crystal  symmetry  theory  V/N [A^3/atom]
Ba1 P4 Pd4  No. 87  r2SCAN  20.2